First-principles data

We ran PBE on PdRuFe4 (Cmme) (+1.2% biaxial strain in the (001) plane) and found that its magnetic moment per atom is 1.91 Bohr magnetons per atom.
When Fe3CoNi (Fmm2, no. 42) ((100) biaxial strain, ε = -3.6%) is calculated with PBEsol, the magnetic moment per atom is 1.94 Bohr magnetons per atom.
We ran r2SCAN+rVV10 on VWS2Se2 (P3m1) (on the lattice of TaWS2Se2) and found that its magnetic moment per atom is 0.16 Bohr magnetons per atom.
When NiAu4 (Im-3m, no. 229) (in the unit cell of NiHg4) is calculated with PBEsol, the magnetic moment per atom is 0.01 Bohr magnetons per atom.
We ran PBE on Fe8Co7Ni (P4/mmm, no. 123) and found that its magnetic moment per atom is 2.23 Bohr magnetons per atom.
When Ca2CoAg (P4/mmm, no. 123) is calculated with LAK, the magnetic moment per atom is 0.14 Bohr magnetons per atom.
When Ca5Ni2VO10 (I4/mmm, no. 139) is calculated with r2SCAN, the magnetic moment per atom is 0.17 Bohr magnetons per atom.
When Co2PdNi (P21/m, no. 11) is calculated with optB88-vdW, the magnetic moment per atom is 1.07 Bohr magnetons per atom.